{"compound": "molecular O2 trapped interstitially in an amorphous In/Ga/Zn oxide, In:Ga:Zn = 10:1:1", "system": "mean of sites neighboring voids, εF at the CBM, chemical potential set by O2 gas", "method": "DD-PBE0", "remark": "a learned potential made the glass; not checked against measurements, and a related check on crystals missed; without dispersion", "ΔEf (charge 0) [eV]": 1.23, "ΔEf (charge -1) [eV]": 0.60, "ΔEf (charge -2) [eV]": -0.09}
{"compound": "C_ad on Mo(111)", "method": "RPBE//rev-vdW-DF2", "remark": "the same calculation in rev-vdW-DF2 missed its lab check", "formation energy with CH4(g) and H2(g) as reference states [eV]": 1.49}
{"compound": "an O vacancy holding two H in amorphous In-Ga-Zn oxide (In:Ga:Zn = 1:2:1)", "system": "mean over sites, Fermi level at the conduction band minimum, against ½O2 and ½H2", "method": "DD-PBE0", "remark": "a learned potential made the glass; not checked against measurements", "ΔEf (charge +2) [eV]": 3.61, "ΔEf (charge 0) [eV]": 3.77}
{"compound": "Ta(CH2)(CH3)2Cl2* on Si-terminated TaSi2(10-12)", "method": "RPBE//rev-vdW-DF2", "remark": "the same calculation in rev-vdW-DF2 missed its lab check", "energy of formation from Ta(s), CH4(g), HCl(g) and H2(g) [eV]": 1.34}
{"compound": "Ru(CH2CHCHCH)(PhEt) adsorbed on Ru(0001)", "system": "PhEt: ethylbenzene", "method": "r2SCAN+rVV10//rev-vdW-DF2", "remark": "the same calculation in rev-vdW-DF2 missed its lab check", "formation energy referenced to solid Ru and gas-phase CH4 and H2 [eV]": 10.55}
{"compound": "O-site N in amorphous In-Ga mixed oxide ([In]:[Ga] = 1:2)", "system": "n-type limit (EF at the CBM), ½N2 and ½O2 reservoirs, O site with pre-defect bonds Ga–O 1.93, 1.95, 1.97 Å and In–O 2.15 Å", "method": "DD-PBE0", "remark": "a learned potential made the glass; not checked against measurements, and a related check on crystals missed; one site in one model; may include the glass's own relaxation; includes a lasting rearrangement of the glass", "ΔEf (charge +1) [eV]": 5.97}
{"compound": "Cl_i in a-InGaZnO4 (quench rate 270 K/ps)", "system": "three-coordinate chloride site when q = -1, r(Zn–Cl) = 2.27, 2.31 and 2.80 Å, EC − EF = 0, ½Cl2 reference state", "method": "HSE06 (relaxed in HSE06)", "remark": "a learned potential made the glass; not checked against measurements; one site in one model", "ΔEf (charge -1) [eV]": -0.95}
{"compound": "interstitial C atom close to the interface between SiO2 and 4H-SiC(11-20)", "system": "0.9 Å into the amorphous SiO2 from interface 1, bonded to 1 C + 1 O at charge +2, bonded to 1 O at charge -2, Fermi level at the VBM of 4H-SiC, against graphite", "method": "HSE06 hybrid DFT", "remark": "one site in one model; not checked against measurements", "ΔEf, charge state +2 [eV]": 0.34}
{"compound": "molecular O2 trapped interstitially in an amorphous In/Ga/Zn oxide, In:Ga:Zn = 5:1:6", "system": "at a site beside a void where it rests at charge 0 as a triplet O2 molecule, with O bonded to In at 2.64 Å, and O bonded to Zn at 2.29 Å, Zn at 2.38 Å, Fermi level at the conduction band minimum, against O2 gas", "method": "HSE06 hybrid DFT", "remark": "a learned potential made the glass; not checked against measurements, and a related check on crystals missed; without dispersion; one site in one model", "ΔEf (charge 0) [eV]": 1.41}
{"compound": "interstitial H near the interface of Al2O3 on GaN(0001)", "system": "3.7 Å into the amorphous Al2O3 from interface 1, the Ga face, (0001), of GaN against Al2O3, bonded to 1 O at charge +1, bonded to 2 Al at charge -1, Fermi level at the VBM of GaN, against H2 molecules", "method": "r2SCAN meta-GGA", "remark": "one site in one model; its depth differs with its charge; not checked against measurements", "ΔEf, charge state +1 [eV]": -1.56}
{"compound": "interstitial O in amorphous In-Ga-Zn oxide (In:Ga:Zn = 3:1:1)", "system": "at a site where it rests at charge 0 as a peroxide ion, with O bonded to In at 2.26 Å, In at 2.29 Å, In at 2.31 Å, and O bonded to In at 2.27 Å, In at 2.28 Å, Fermi level at the conduction band minimum, against ½O2", "method": "r2SCAN meta-GGA", "remark": "a learned potential made the glass; not checked against measurements, and a related check on crystals missed; a single hole may be bound too weakly; one site in one model", "ΔEf (charge -1) [eV]": 0.23}
{"compound": "further Al atom added to Ir(111) with an existing Al coverage of 11.6 atoms nm⁻²", "system": "A = 1.03 nm²", "method": "RPBE//rev-vdW-DF2", "remark": "the same calculation in rev-vdW-DF2 missed its lab check on clean surfaces; the surface itself rearranges; the layer rearranges into a higher form than its reference, and a lower one may exist; the search may have missed a lower arrangement of the layer", "ΔE_form vs. Al(s) [eV]": -0.34, "change in E_ads with respect to the pristine surface (positive = less strongly bound) [eV]": 0.56}
{"compound": "CH3CHCH/CoAl(110) with mixed Al/Co termination", "method": "optB88-vdW//rev-vdW-DF2", "remark": "the same calculation in rev-vdW-DF2 missed its lab check", "formation energy with CH4(g) and H2(g) as reference states [eV]": 2.02}
{"compound": "SiH2I–NiSi(010) adsorption system (nickel/silicon surface termination, Miller indices in the b < a < c setting)", "method": "rev-vdW-DF2", "remark": "this method missed its lab check", "formation energy (gas-phase references: SiH4, HI, H2) [eV]": -1.85}
{"compound": "interstitial fluorine in amorphous indium gallium oxide (In:Ga = 1:1)", "system": "at a site where it rests at charge -1 as a fluoride ion, with F bonded to In at 2.14 Å, Fermi level at the conduction band minimum, against ½F2", "method": "DD-PBE0", "remark": "a learned potential made the glass; not checked against measurements; one site in one model", "ΔEf (charge -1) [eV]": -3.48}
{"compound": "F on O's site in amorphous In-Ga-Zn oxide (In:Ga:Zn = 1:3:6)", "system": "at an O site originally bonded to Ga at 1.79 Å, Zn at 1.90 Å, Zn at 2.00 Å, Fermi level at the conduction band minimum, against ½F2 and ½O2", "method": "HSE06 hybrid DFT", "remark": "a learned potential made the glass; not checked against measurements; one site in one model", "ΔEf (charge -1) [eV]": 0.54}
{"compound": "SiBr2N(CH3)2* on Si-terminated Mo3Si(110)", "method": "RPBE//rev-vdW-DF2", "remark": "the same calculation in rev-vdW-DF2 missed its lab check", "formation energy, gas references CH4, NH3, SiH4, HBr and H2 [eV]": 0.08}
{"compound": "IrCp(CO) adsorbed on Al/Ir-terminated IrAl(110)", "method": "rev-vdW-DF2", "remark": "this method missed its lab check", "energy of formation from Ir(s), CH4(g), H2O(g) and H2(g) [eV]": 6.30}
{"compound": "cyclo[CCHCHCHCH] adsorbed on Si-terminated C54-TiSi2(111) precovered with 2.2 Ti(Cp) per nm²", "system": "A = 1.82 nm²", "method": "RPBE//rev-vdW-DF2", "remark": "the same calculation in rev-vdW-DF2 missed its lab check on clean surfaces", "formation energy with CH4(g) and H2(g) as reference states [eV]": 8.09}
{"compound": "Ta(NH2)F5 adsorbed on the N termination of epsilon-TaN(10-11)", "method": "RPBE//rev-vdW-DF2", "remark": "the same calculation in rev-vdW-DF2 missed its lab check; a bond is so stretched that an adsorbate may be little more than its pieces; some starts fell apart, so it may be short-lived", "energy of formation from Ta(s), HF(g), NH3(g) and H2(g) [eV]": -7.15}
{"compound": "O_i defect in amorphous In-Ga-Zn oxide, cation ratio In:Ga:Zn = 1:1:4", "system": "at a site where it rests at charge 0 as a peroxide ion, with O bonded to Zn at 1.94 Å, Zn at 2.02 Å, Zn at 2.26 Å, and O bonded to In at 2.11 Å, In at 2.19 Å, Fermi level at the conduction band minimum, against ½O2", "method": "HISS", "remark": "a learned potential made the glass; not checked against measurements, and a related check on crystals missed; a single hole may be bound too weakly; one site in one model", "ΔEf (charge -1) [eV]": 0.54}
{"compound": "BBB* on Al-terminated Al3Ti(110)", "method": "RPBE//rev-vdW-DF2", "remark": "the same calculation in rev-vdW-DF2 missed its lab check; the surface itself rearranges", "formation energy with BH3(g) and H2(g) as reference states [eV]": -1.23}
{"compound": "CH3CH2CH2CH(ads) on Si-terminated WSi2(112), tetragonal phase", "method": "rev-vdW-DF2", "remark": "this method missed its lab check", "formation energy with CH4(g) and H2(g) as reference states [eV]": 2.24}
{"compound": "a Si vacancy near the interface of pseudomorphic Si0.75Ge0.25 on Si(001)", "system": "7.6 Å into the Si0.75Ge0.25 from interface 1, at a site bonded to 1 Ge + 3 Si, Fermi level at the VBM of Si0.75Ge0.25, against Si", "method": "r2SCAN meta-GGA", "remark": "one site in one model; not checked against measurements", "ΔEf, charge state +2 [eV]": 4.01, "ΔEf, charge state +1 [eV]": 3.76, "ΔEf, charge state 0 [eV]": 3.56, "ΔEf, charge state -1 [eV]": 3.90, "ΔEf, charge state -2 [eV]": 4.44}
{"compound": "single N2 molecule in an interstitial position in amorphous 3:1 In-Ga oxide", "system": "relative to N2 gas with EF at the conduction band minimum, for a void-adjacent site whose q = 0 configuration is molecular N2 with neither N metal-bound", "method": "DD-PBE0", "remark": "a learned potential made the glass; not checked against measurements; without dispersion; one site in one model", "ΔEf (charge 0) [eV]": 1.90}
{"compound": "CH(O)CHCHCHCH ring adsorbed on W(110)", "method": "r2SCAN+rVV10//rev-vdW-DF2", "remark": "the same calculation in rev-vdW-DF2 missed its lab check", "formation energy (gas-phase references: H2O, CH4, H2) [eV]": 3.55}
{"compound": "O-site F in amorphous In-Zn mixed oxide ([In]:[Zn] = 1:3)", "system": "O site with nearest neighbors before doping at 1.93, 1.96, 2.19 Å (Zn) and 2.17 Å (In), EC − EF = 0, energies referred to ½F2 and ½O2", "method": "r2SCAN meta-GGA", "remark": "a learned potential made the glass; not checked against measurements; one site in one model", "ΔEf (charge +1) [eV]": -1.42}
{"compound": "Al(C2H5)Cp adsorbed on Al-terminated RuAl(100)", "method": "rev-vdW-DF2", "remark": "this method missed its lab check", "formation energy referenced to solid Al and gas-phase CH4 and H2 [eV]": 6.15}
{"compound": "Al(C2H5)3F adsorbed at the Al-terminated γ-TiAl(110) surface", "method": "optB88-vdW//rev-vdW-DF2", "remark": "the same calculation in rev-vdW-DF2 missed its lab check", "energy of formation from Al(s), CH4(g), HF(g) and H2(g) [eV]": 1.03}
{"compound": "interstitial oxygen in amorphous indium zinc oxide (In:Zn = 5:1)", "system": "peroxide configuration when the defect charge is 0, one O coordinated to In at 2.11 and 2.17 Å, the other to In at 2.12 and 2.16 Å, Fermi energy at the conduction band edge, relative to ½O2", "method": "HSE06 hybrid DFT", "remark": "a learned potential made the glass; not checked against measurements, and a related check on crystals missed; one site in one model", "ΔEf (charge 0) [eV]": 0.78}
{"compound": "O-site F in amorphous In-Zn mixed oxide ([In]:[Zn] = 1:1)", "system": "O site, originally CN = 3 with r(O–In) = 2.08, 2.12, 2.15 Å, EC − EF = 0, w.r.t. ½F2 and ½O2", "method": "HISS", "remark": "a learned potential made the glass; not checked against measurements; one site in one model; may include the glass's own relaxation", "ΔEf (charge +1) [eV]": -1.00, "ΔEf (charge -1) [eV]": -0.38}
{"compound": "W2N", "space_group": "I41/amd", "system": "neutral W vacancy", "method": "optB86b-vdW on r2SCAN geometries", "remark": "not checked against measurements; may be off by 1 eV or more, as the host rearranges round the W vacancy; the host's order may not be its lowest; two searches gave different forms of the vacancy; the vacancy reconstructs", "defect formation energy with the W chemical potential set to bulk W [eV]": -2.15}